Calculations on tetragonal Ba1 O6 Sr1 Zr2 (P4/mmm, No. 123) with r2SCAN+rVV10 yield a calculated VBM–CBM gap of 3.7 eV.
With r2SCAN meta-GGA, we obtain for tetragonal La1 Na1 O12 Pb2 Ti4 (P$\bar{4}$2m, No. 111) (remark: doubtful: it includes the strain energy of another functional's geometry) a ΔE$_{f}$ of -2.9 eV per atom.